Calculated properties

We ran r²SCAN+rVV10 on Ge$_2$PtSe$_5$S (space group Cm) and found that its average distance d$_{avg}$ from S to the 3 nearest atoms is 2.406 angstrom and its average distance d$_{avg}$ from Se to the 3 nearest atoms is 2.536 angstrom.
When AgAlS3SnTe (space group P1, triclinic) is calculated with DFT (r2SCAN), the average distance d$_{avg}$ from S to the 3 nearest atoms is 2.427 angstrom.